We ran DFT-r2SCAN on a substitutional gold impurity (Au_C) in cubic diamond (C) and found that its Bader charge of the Au atom in charge state +2 is 0.58 e, its Bader charge of the Au atom in charge state -1 is 0.35 e and its Bader charge of the Au atom in charge state -2 is 0.25 e.
When a gold interstitial (Au_i) in CuAu-I GaAlAs2 (alloy with an ordered atomic arrangement) is calculated with DFT-r2SCAN, the Bader charge of the Au atom in charge state +1 is -0.48 e and the Bader charge of the Au atom in charge state -1 is -0.37 e.
When Au on Y's site in cubic Y2O3 (space group Ia-3) (on the 24d site with 6 O neighbours at a mean 2.28 Å) is calculated with DFT-r2SCAN (remark: this charge state isn't settled), the Bader charge of the Au atom in charge state +3 is 1.12 e.
We ran DFT-r2SCAN on Au on Ga's site in zinc-blende GaAs (space group F-43m) and found that its Bader charge of the Au atom in charge state -1 is -0.29 e and its Bader charge of the Au atom in charge state -2 is -0.34 e.